Compound; Symmetry; System; Functional; Remark; Nearest-neighbor P-Si distance (charge state +1) [Å]; Magnitude of the P displacement from its lattice site for defect charge +1 [Å]; Nearest-neighbor P-Si distance (charge state 0) [Å]; Magnitude of the P displacement from its lattice site for defect charge 0 [Å]; Nearest-neighbor P-Si distance (charge state -2) [Å]; Magnitude of the P displacement from its lattice site for defect charge -2 [Å]
beta-Si3N4; P63/m; P on N's site, on the 6h site with 3 Si neighbours at a mean 1.74 Å; DD-RSH-CAM; this charge state isn't settled; 2.11; 0.21; 2.09; 0.74; 2.11; 0.74